| compound | symmetry | system | method | remark | result |
|---|---|---|---|---|---|
| ligand redistribution CrO2Cl2(g) + AlI3(g) → CrO2ClI(g) + AlClI2(g) | - | - | ωB97X-D3(BJ) | - | Cr-I distance (new bond in the first product) 2.45 Å; Cr-I Mayer bond order (new bond in the first product) 1.16; Hirshfeld charge on the Cr in the first product 0.63 e |
| monoclinic zirconium(IV) oxide | - | Cl_O-Nb_Zr, charge -1, spin 1/2, on the O site with 3 Zr at a mean 2.09 Å, about C1 symmetry, nucleus: Zr with 7 O at 2.06 to 2.30 Å, 3.4 Å from the atom with the most spin | HSE06 | hardly checked against measurements for such a metal; the isotropic part lacks core polarization | axial ⁹¹Zr hyperfine coupling b (A∥ = a + 2b) 0.49 MHz |
| (101) surface of α-cristobalite SiO2 with a single-silanol density of 4.9 nm⁻² | - | C atom (in C8H17N2Ni; bonded to H, N and 2 C; C-N 1.47 Å, C-C 1.52 to 1.53 Å) of the adsorbed product of the step O-H* + Ni(iPr-amd)2 → O-Ni(iPr-amd)* + HiPr-amd (iPr-amd = N,N'-diisopropylacetamidinato), surface concentration Γ = 0.61 nm⁻² | r2SCAN+rVV10 | the product may have lower forms | bond length C-H 1.10 Å; height above the adsorbate-free surface's top heavy atom 2.2 Å |
| cubic diamond (carbon) | - | N_C-Sn_C, q = -1, point group Cs | RPBE at r2SCAN's lattice | - | mean distance from N to 2 C neighbours (for the defect's N) 1.351 Å |
| anatase titanium(IV) oxide | - | N_O-N_O, charge +1, spin 1/2, about Cs symmetry, nucleus: N with 1 N at 1.31 Å and 2 Ti at 1.90 to 1.93 Å, part of the defect, 1.31 Å from the atom with the most spin | r2SCAN on HSE06 geometries | this charge is never the stable one | quadrupole coupling eQVzz/h of ¹⁴N -3.00 MHz; net spin on the atom (in its Voronoi cell) 0.296 electrons |
| hexagonal cobalt metal (Co) | P63/mmc, no. 194 | free-standing [2-1-10] NW (diameter 1.52 nm), 43 atoms per period | RPBE on rescaled PBEsol geometries | a lower magnetic state may have been missed | density of states at the Fermi level 1.05 states/(eV atom) |
| bare Ta(110) surface | - | surface Ta atom (bonded to 10 Ta, and to 2 O of the adsorbate; 0.1 Å above the adsorbate-free surface's top heavy atom) beside reacted O2 (split into 2 × O (on Ta)), surface concentration Γ = 0.81 nm⁻² | r2SCAN ΔSCF on r2SCAN+rVV10 geometries | other products may be lower | core-level Ta 4f7/2 binding energy (from the Fermi level, calibrated to one measured line) 22.74 eV; core-level Ta 4f7/2 binding-energy shift (relative to the substrate's own line) 1.17 eV; initial-state part of the Ta 4f7/2 shift (relative to the substrate's own line) 1.23 eV; final-state (screening) part of the Ta 4f7/2 shift (relative to the substrate's own line) -0.06 eV |
| gas-phase abstraction Sc(acac)3 + OH → Sc(CH3C(O)CHC(CH2)O)(acac)2 + H2O | - | acac: acetylacetonate | PW6B95-D3(BJ)//ωB97X-D3(BJ) | the same calculation in ωB97M-V missed its lab check on transition metals' reaction enthalpies | reaction enthalpy at 298 K -100.5 kJ/mol |
| the reactant complex of the gas-phase protolysis Rh(OH)Cl2 + H2O → Rh(OH)2Cl + HCl | - | singlet | ωB97M-V//ωB97X-D3(BJ) | not checked against measurements; a ground state's spin is unsure | enthalpy at 298 K relative to the separated reactants -96.0 kJ/mol |
| NaCl-type GaN with 8.33% Be and 8.33% Si substitution on the cation sublattice | - | zero external stress, random alloy modelled by one Ga40Be4Si4N48 SQS | r²SCAN | the same calculation in r2SCAN+rVV10 missed its lab check | energy relative to the wurtzite phase 924.6 meV per formula unit |
| a bilayer of GaSe-type Ga2SSe (S-Ga-Ga-Se from the bottom) on GaSe in AbbA CaaC stacking | - | sites lettered from the bottom, anions in capitals, strained to a common lattice | HSE06 on r2SCAN+rVV10 geometries | not checked against measurements | theoretical band gap 2.48 eV |
| h-boron nitride | - | Mg_B-O_N, at the measured lattice, charge -1, spin 1/2, about Cs symmetry, nucleus: N with 2 B at 1.38 to 1.39 Å and 1 Mg at 1.92 Å, 3.93 Å from the atom with the most spin, mean of 2 alike | HSE06 | - | isotropic ¹⁴N hyperfine coupling a 0.99 MHz; axial ¹⁴N hyperfine coupling b (A∥ = a + 2b) 0.20 MHz; quadrupole coupling eQVzz/h of ¹⁴N -3.00 MHz; field-gradient asymmetry η 0.44; net spin on the atom (in its Voronoi cell) 0.002 electrons; net p spin on the atom (in its PAW sphere) 0.001 electrons |